## marcasite-type ruthenium diphosphide in #58
r2SCAN results
mean electron effective mass: 0.69 electron masses

## BiSbSTe2 in R3m
PBE+D3(BJ) results
mean electron effective mass: 0.23 electron masses

## ilmenite-type ZnSnO3 in R-3, +3% biaxial strain in the (0001) plane
PBE results
mean electron effective mass: 0.15 electron masses

## cadmium(II) fluoride (CdF₂), sheet, under an in-plane biaxial strain of +2%
r2SCAN results
mean electron effective mass: 0.54 electron masses